Simulation summary

Crystal	Symmetry	Case	Method	Remark	Result
bare W(110)	-	reaction WCl5 → WCl4* + Cl* (dissociative adsorption), 1.13 nm² cell	r2SCAN+rVV10	-	W-Cl distance at the transition state (a bond that the reaction breaks) 2.82 Å; lower bound on the transition state's imaginary frequency 50 cm-1
reaction Ru(chd)(CO)3* + O* → Ru(CO)3* + cyclo[CH(O)CH2CH2CHCHCH]* on Ru(10-15) precovered with 5.9 O per nm²	-	1.69 nm² cell, chd: 1,3-cyclohexadiene	harmonic transition-state theory on r2SCAN+rVV10//rev-vdW-DF2	the same calculation in rev-vdW-DF2 missed its lab check on clean surfaces' barriers; a ligand is bound by another atom than usual; the layer rearranges into a higher form than its reference, and a lower one may exist; an adsorbed state may be short-lived; the barrier may be far too high, as the path may not begin at the reactant's lowest pose; the search may have missed a lower arrangement of the layer; only an estimate, as no saddle converged; may be too fast, as any rise to the separated fragments isn't counted	log10 of the forward rate constant in s⁻¹ (200 °C, per site at unit coverages) -5.8; log10 of the forward rate constant in s⁻¹ (300 °C, per site at unit coverages) -2.3; log10 of the forward rate constant in s⁻¹ (400 °C, per site at unit coverages) 0.2
gaseous TaF5(py)	-	name: pentafluoro(pyridine)tantalum	G0W0@ωB97X-D3(BJ)//ωB97X-D3(BJ)	not checked against measurements	binding energy of occupied level 19 (counted from the highest, with levels of like energy grouped) 25.5 eV; binding energy of occupied level 20 (counted from the highest, with levels of like energy grouped) 26.4 eV; binding energy of occupied level 21 (counted from the highest, with levels of like energy grouped) 30.6 eV; binding energy of occupied level 22 (counted from the highest, with levels of like energy grouped) 35.3 eV; binding energy of occupied level 23 (counted from the highest, with levels of like energy grouped) 36.2 eV
titanium trialuminide (TiAl<sub>3</sub>)	I4/mmm	vacancy-mediated migration of vanadium, initial configuration V on Al site plus V(Al), ground-state pair has V shifted to the Ti site	r2SCAN	not checked against measurements; a lower, disordered structure isn't counted; an upper bound; activation energies built on it missed their lab check	migration barrier (within the (001) plane) 1.39 eV; upper bound on the migration barrier (in all three dimensions) 1.70 eV; top of the highest hop in which the guest moves (above the lowest guest-vacancy pair) 0.99 eV
indium zinc oxide (amorphous, 1 In per 1 Zn)	-	In atom (neighbours O at 2.09, 2.14, 2.17, 2.23 and 2.46 Å; H at 1.83 Å; nearest metal Zn at 2.80 Å; 1.83 Å from the defect) at an O vacancy holding two H (charge 0; as two H on metals; the missing O was bonded to 3 In and 1 Zn; nearest metals Zn at 1.9 Å, In at 2.1 Å, In at 2.2 Å, In at 2.8 Å and In at 3.0 Å)	r2SCAN	such values missed their lab check, which had only other elements; a learned potential made the glass; the sign means little, as η is near 1	quadrupole coupling C_Q of ¹¹⁵In 218 MHz; field-gradient asymmetry η 0.97
SnO2 (P42/mnm) with I on 3.12% of the O sites (1.7×10²¹ cm⁻³)	-	periodic array of neutral dopants, at the undoped r2SCAN lattice, site symmetry m	r2SCAN	the same calculation in HSE06 missed its lab check; the host is distorted throughout the cell; another form is close in energy, and other methods may prefer it	change from spin-orbit coupling in the optical effective mass (undoped host with as many electrons in rigid bands) 0.0 %
amorphous In-Zn oxide (In:Zn = 2:1)	-	Zn atom (bonded to 4 O; to 5 O without the defect; 3.78 Å from the defect) at interstitial H (charge +1; as a hydroxyl; nearest metals Zn at 2.4 Å, Zn at 2.6 Å, In at 2.7 Å, In at 2.9 Å and In at 2.9 Å)	LAK on r2SCAN geometries	such values missed their lab check; a learned potential made the glass	quadrupole coupling C_Q of ⁶⁷Zn -21.2 MHz
Pt2Si	I4/mmm	free-standing 0.81 nm thick (112) film, 4 atomic layers, 300 K, current along [1-10]	r2SCAN	not checked against measurements	ballistic conductance per width (Fermi level shifted by -0.2 eV) 5.97 G₀/nm; ballistic conductance per width (Fermi level shifted by -0.1 eV) 5.97 G₀/nm; ballistic conductance per width (Fermi level shifted by +0.1 eV) 5.74 G₀/nm; ballistic conductance per width (Fermi level shifted by +0.2 eV) 5.81 G₀/nm
diamond cubic silicon	Fd-3m	complex of a substitutional sulfur atom and a substitutional nitrogen atom (SSi–NSi), net spin moment: 0 μB for charge +1, 1 μB for charge 0	DD-r2SCAN	depends on the cell's size	mass-weighted displacement ΔQ between the charge states (+1/0) 0.49 amu^½ Å; largest displacement of an atom between the charge states (+1/0) 0.03 Å
zinc-blende GaSb	F-43m	interstitial H, charge +1	PBEsol	its small supercell probably lowers the symmetry; the host's gap nearly or wholly closes in this functional; rough, as an atom is too loosely held to be harmonic	on-site force constant of H (softest direction) 0.3 eV/Å²; on-site force constant of H (intermediate direction) 0.3 eV/Å²; on-site force constant of H (stiffest direction) 11.2 eV/Å²
zinc oxide (ZnO)	P6<sub>3</sub>mc	interstitial H at the threading screw (c-type) dislocation, b = [0001], line direction [0001], lowest-energy core found, one defect every 10.4 Å along the line	HSE06 on r2SCAN geometries	not checked against measurements	most stable charge state (at the core, Fermi level at mid-gap) 1 e; most stable charge state (in the bulk, Fermi level at mid-gap) 1 e
CF<sub>2</sub> on AlN(10-10) capped by one F per surface Al and one H per surface N	-	non-dissociative adsorption, θ = 1.08 nm⁻²	RPBE-D3//r2SCAN+rVV10	not checked against measurements; at best metastable, as a reacted form is lower in r2SCAN+rVV10	adsorption energy (negative if bound) -0.31 eV
lone Mo adatom on biaxially stretched graphene (3% tensile strain)	-	-	transition-state theory on rev-vdW-DF2	the same calculation in r2SCAN+rVV10 missed its lab check on barriers; assumes that the spin changes freely along the path; functionals disagree on its spin; the prefactor is assumed, and may be tenfold off	rate per path of hopping in the easiest direction (25 °C) 2.1e+06 s⁻¹; rate per path of hopping in the easiest direction (100 °C) 5.2e+07 s⁻¹; rate per path of hopping in the easiest direction (250 °C) 2.2e+09 s⁻¹; rate per path of hopping in the easiest direction (400 °C) 1.9e+10 s⁻¹
reaction Ni(CH2CHCH2)(Cp)* → Ni(cyclo[CCHCHCHCH])(CH2CHCH2)* + H* on Ni-terminated δ-Ni2Si(100) (axes b < a < c) precovered with 2.9 N(CH3)2 per nm²	-	simulation cell of 1.05 nm² in the surface plane	rev-vdW-DF2	this method missed its lab check on clean surfaces' barriers; the layer rearranges into a higher form than its reference, and a lower one may exist; an adsorbate's ring lies on the surface, and has nearly left its metal	activation barrier from the adsorbed reactant 0.93 eV
splitting of surface-bound SiHCl<sub>3</sub> into adsorbed SiHCl<sub>2</sub> and one chlorine adatom on the silicon-terminated (112) face of tetragonal MoSi<sub>2</sub> precovered with 12.1 oxygen atoms per square nanometer	-	simulation cell of 1.24 nm² in the surface plane	RPBE//rev-vdW-DF2	not checked against measurements; the surface itself rearranges; the layer has a lower arrangement that the search missed; may include a further rebuilding of the surface	reaction energy (each species adsorbed separately) 0.29 eV
V_C near the interface of SiO<sub>2</sub> on the 4H polytype of SiC, (1-100) face	-	4H-SiC region, 2.0 Å from interface no. 1, 4 Si in the site's first coordination shell	HSE06	one site in one model; the defect moves or rebonds away from this site	net spin moment (charge state +1) 1 μB; shortest distance across the vacancy, Si-Si (charge state +1) 3.10 Å; largest Hirshfeld spin of one atom, on Si (charge state +1) 0.48 μB
the gas-phase ion-pair formation e⁻ + VCl3(OSiMe3) → VCl2(OSiMe3)⁺ + Cl⁻ + e⁻	-	-	B2GP-PLYP-D3(BJ)//ωB97X-D3(BJ)	not checked against measurements	thermochemical threshold energy at 0 K 7.75 eV
rhombohedral lanthanum aluminate	R-3c	substitutional tungsten impurity at the aluminum site (WAl)	HSE06	-	zero phonon line (hole capture at charge +2) 2.96 eV; relaxation energy (hole capture at charge +2) 0.97 eV; mean phonon energy (hole capture at charge +2) 88 meV; lower bound on the Huang Rhys factor (hole capture at charge +2) 10.9; classical barrier to nonradiative capture (hole capture at charge +2) 1.03 eV; emission peak if radiative (hole capture at charge +2) 1.99 eV
4H-SiC	P63mc	Cl on C's site next to Mg on Si's site, 4H polytype, charge 0, spin 1/2, on the hexagonal site of C and the quasi-cubic site of Si, about C1 symmetry, nucleus: Mg with 3 C at 2.02 to 2.03 Å and 1 Cl at 2.32 Å, part of the defect, 3.87 Å from the atom with the most spin	HSE06	the isotropic part lacks core polarization	principal ²⁵Mg hyperfine value (smallest in size) -0.08 MHz; principal ²⁵Mg hyperfine value (middle in size) 0.11 MHz; principal ²⁵Mg hyperfine value (largest in size) 0.12 MHz
I-terminated Ge(100)-(2×1), one I per dimer atom	-	etch step (*Ge)2(*GeI)GeI + I(g) → (*Ge)2GeI2 + *GeI• (I• breaking the Ge-Ge dimer bond), lateral cell area of 1.28 nm²	r2SCAN+rVV10	this method missed its lab check on barriers; a barrierless path may exist; its electronic state is in doubt; semilocal DFT tends to lower or remove radicals' barriers; without the halogen atom's spin-orbit coupling	transition-state energy (relative to the separated reactants) 0.21 eV
cubic Y2O3	Ia-3	Hf on Y's site next to interstitial H, charge 0, on the Y site with 6 O at 2.28 Å, atom: O with 1 Hf at 2.14 Å and 3 Y at 2.28 to 2.37 Å, 2.1 Å from the defect	r2SCAN	-	Bader charge of O (ground state) -1.44 e; change in the Bader charge of O (from the perfect crystal) 0.03 e
glassy GeSe<sub>2</sub>	-	one He atom, bottleneck geometry for a single cell: centre to nearest atom of the empty glass 2.21 Å, shortest guest–glass separation He···Se 2.81 Å	r2SCAN+rVV10	a learned potential made the glass	length of the hop over the barrier 4.3 Å; largest net move of an atom of the glass in the hop over the barrier 0.4 Å; barrier of that single hop from its shallower side (at coarser settings) 0.19 eV; barrier of that single hop from its deeper side (at coarser settings) 0.25 eV
gaseous SbH(iPr)2	-	name: hydridodiisopropylantimony	CCSD(T)//ωB97X-D3(BJ)	not checked against measurements; the ion is at best metastable	adiabatic electron affinity -0.61 eV; anion vertical detachment energy 0.36 eV
Pca2_1 Hf<sub>0.5</sub>Zr<sub>0.5</sub>O<sub>2</sub> (100) slab in vacuum (6 cation layers)	-	polar axis c, Hf and Zr in alternating planes, 1×2 cell, bare, doped with 1 Ca for Hf and 1 O vacancy per 51 Å² cell, dopants in the second cation layer at the face with the lower vacuum level before doping	r2SCAN+rVV10	not checked against measurements; includes a move of the O vacancy to the surface	mean effective coordination number of Ca 6.4; mean bond length of Ca 2.341 Å; mean Bader charge of Ca 1.59 e; shortest distance from Ca to O vacancy 3.79 Å; mean change in the bond vectors far from the dopants 0.03 Å
wurtzite CdSe	P63mc	Ni on Cd's site	HSE06	-	distance from the Ni atom to its nearest neighbour, Se (charge 0) 2.45 Å; displacement of the Ni atom from the lattice site (charge 0) 0.10 Å
a Ge vacancy near the interface of pseudomorphic Si0.5Ge0.5 on Si(001)	-	7.7 Å into the Si0.5Ge0.5 from interface 1, at a site bonded to 3 Ge + 1 Si	HISS	one site in one model; a nearby site is lower; a lower state of another sort isn't counted; the same calculation in HSE06 missed its lab check	transition level above valence band of Si0.5Ge0.5 (0/-1) 0.41 eV
the reaction AlH2(iPr-amd)* → AlH2* + iPr-amd* on Al-terminated Ni2Al3(10-11)	-	iPr-amd: N,N'-diisopropylacetamidinate	r2SCAN+rVV10//rev-vdW-DF2	the same calculation in rev-vdW-DF2 missed its lab check	activation barrier from the adsorbed reactant 1.03 eV; energy of the transition state relative to the gas-phase reactant -1.28 eV
zinc-blende GaAs	F-43m	Nb on Ga's site, net spin 1 μB at charge +1 and 2 μB at charge 0	HSE06	such barriers missed their lab check, and real ones can be far lower	classical capture barrier from the configuration-coordinate curves (electron capture at charge +1) 2.24 eV; Marcus capture barrier (electron capture at charge +1) 2.27 eV; classical capture barrier from the configuration-coordinate curves (hole capture at charge 0) 0.06 eV; Marcus capture barrier (hole capture at charge 0) 0.06 eV
gas-phase dissociative electron attachment e⁻ + SbMe2(OSiMe3) → SbMe2⁻ + OSiMe3	-	-	r2SCAN-D4//ωB97X-D3(BJ)	not checked against measurements	thermochemical threshold energy at 0 K 2.76 eV
N on O's site near the interface of amorphous Al2O3 on amorphous InGaZnO4	-	2.7 Å into the amorphous Al2O3 from interface 1	r2SCAN	one site in one model; a metastable level in HSE06; includes a wider rearrangement of the stack; the same calculation in HSE06 missed its lab check	transition level above valence band of amorphous InGaZnO4 (+3/+2) 0.61 eV; transition level above valence band of amorphous InGaZnO4 (+2/+1) 1.26 eV; transition level above valence band of amorphous InGaZnO4 (+1/0) 0.78 eV; transition level above valence band of amorphous InGaZnO4 (0/-1) 0.55 eV
monoclinic gallium oxide	-	complex of a substitutional zirconium impurity at the gallium site and a substitutional calcium impurity at the gallium site (ZrGa–CaGa), charge +1, spin 1/2, on the Ga site with 6 O at a mean 2.00 Å and the Ga site with 6 O at a mean 2.00 Å, about C1 symmetry, nucleus: Zr with 6 O at 1.96 to 2.18 Å, part of the defect, 5.15 Å from the atom with the most spin	DD-PBE0 on HSE06 geometries	-	quadrupole coupling eQVzz/h of ⁹¹Zr 12.2 MHz; net spin on the atom (in its Voronoi cell) 0.000 electrons
gallium zinc oxide (amorphous, 1 Ga per 1 Zn)	-	nearest metal to an H on metal at an O vacancy holding two H (charge +2)	r2SCAN ΔSCF	not checked against measurements; a learned potential made the glass; without the cell's charged background, about 0.2 eV higher per unit of positive charge; some sites include a lasting rearrangement of the glass	core-level Ga 2p binding-energy shift (relative to its element's mean in the defect-free film, mean over 7 sites where that is Ga) 0.42 eV; core-level Ga 2p binding-energy shift (relative to its element's mean in the defect-free film, lowest of 7 sites where that is Ga) 0.07 eV; core-level Ga 2p binding-energy shift (relative to its element's mean in the defect-free film, highest of 7 sites where that is Ga) 0.63 eV